DFT results

Calculations on CsZr₂(AsO₄)₃ [R-3c] with r2SCAN+rVV10, averaged at 300 K yield an average hole effective mass of 14.68 m_e. With r2SCAN+rVV10, we obtain for the barium cadmium thorium telluride BaCdThTe₄ [Ama2] a volume per atom of 37.5 Å³ per atom. With DFT (r2SCAN), we obtain for Cs₂BaSiO₄ [P2₁/c] a magnetic moment per atom of 0.00 Bohr magnetons per atom. With r2SCAN+rVV10, we obtain for the magnesium rhodium antimonide Mg₂Rh₃Sb₂ [R3m] a magnetic moment per atom of 0.00 Bohr magnetons per atom. Calculations on the bismuth niobium sulfide BiNb₂S₄ [R-3m] with r2SCAN+rVV10 yield a volume per atom of 20.5 Å³ per atom. Calculations on La₂CuSiI [P6₃/mmc] with DFT (r2SCAN) (remark: the magnetic order is undecided) yield a highest magnetic moment on any atom of 0.20 Bohr magnetons, a magnetisation μ0M of 0.00 T, an abs(P(EF)) of 0.00 % and an energetic preference for ferromagnetism over the lowest-lying alternative ordering of -4 meV per magnetic atom. Calculations on Zr2Si2AsSe [P4/nmm] with DFT (r2SCAN) yield an E_form of -1.02 eV per atom. Calculations on Pt4Br7F9 [P1] with r2SCAN+rVV10 yield a ρ_calc of 6.42 g/cm³, a ΔE vs. competing phases of 35 meV/atom and a cohesive energy of 3.08 eV per atom. With DFT (r2SCAN), we obtain for the bismuth zirconium oxide Bi₂Zr₆O₁₅ [Pc] a volume per atom of 12.8 Å³ per atom. With hybrid DFT (HSE06), we obtain for BeCN₂ [P6₃cm] a calculated smallest valence-to-conduction band separation at the same k-point of 3.50 eV. With r2SCANh, we obtain for PbCu16Ga16Se16S15 [P2] an E_form of -0.64 eV per atom. With DFT (r2SCAN), we obtain for the orthorhombic AgAlO₂(210) surface (remark: may be polar) a surface energy γ of 1.32 J m-2. With r2SCAN+rVV10, we obtain for Cd7I12 [P2/m] a shear modulus of elasticity of 8 GPa and a tensile modulus of 20 GPa. Calculations on the scandium nickel arsenide ScNiAs [P-62m] with DFT (r2SCAN) yield a formation energy E_f of the most favorable swap defect between two different elements of 2.57 eV. With HSE06+TS (on r2SCAN+U+rVV10's structures), we obtain for Ni(OH)₂ [P-3m1] (scheme: MBD-FI, parts: layers) a HSE06 exfoliation energy E_exf with TS dispersion correction of 50.5 meV/Å^2. Calculations on a neutral O vacancy in Ca2IrTaO6 [P21/c] with DFT (r2SCAN) yield a net magnetic moment of the vacancy supercell relative to the pristine supercell of 0.00 Bohr magnetons.